Compound	Space group	Method	Remark	net magnetic moment μ [Bohr magnetons per atom]
Hf2V5Ni3	P4/mmm	r2SCAN	-	0.00
Mg4In14Sb17	Cm, no. 8	r2SCAN	-	0.00
AgGaI4	I-4, no. 82	r2SCAN	-	0.00
Bi2SnO4	P-1	r²SCAN+rVV10	-	0.00
BaY2Mg2C3	I4/mmm, no. 139	r2SCAN	-	0.00
YScTiO5	Pbam, no. 55	r2SCAN	-	0.00
Bi2GaSnTe6	P-1, no. 2	r²SCAN+rVV10	-	0.00
VCr3Al2	P4mm, no. 99	r2SCAN	-	0.07
Ti2NiGe2	Immm	r2SCAN	-	0.00
Ho2Mn2Fe2Si2CN	C2/m, no. 12	r2SCAN	4f moments left out	0.00
ScAlB2O6	C2/c	r2SCAN	-	0.00
Bi2Cd5O8	I4/mmm, no. 139	r2SCAN	-	0.00
AlRhZrO5	Pbca, no. 61	r2SCAN	-	0.00
HgMnGeO4	Pnma	r²SCAN+U+rVV10	-	0.00
Mn7As3	P63mc, no. 186	r²SCAN+rVV10	-	0.00
ZrGe7	Imma	r2SCAN	-	0.00
C5N	R-3c	r²SCAN+rVV10	-	0.00
Mg4CoFe10O20	C2/c	r²SCAN+U	-	0.20
Mo4CrMnFe2Pt8	P4/mmm	r2SCAN	the magnetic order is undecided	0.41
CoRuS4	P21/c	r2SCAN	-	0.17
BaTiP2	C2/m	r2SCAN	-	0.00
LaOsCl	P-3m1	r²SCAN+rVV10	-	0.00
Zn2Ga3Ge5	P-3m1, no. 164	r2SCAN	-	0.00
NiIrCl5	P-3, no. 147	r²SCAN+U+rVV10	-	0.00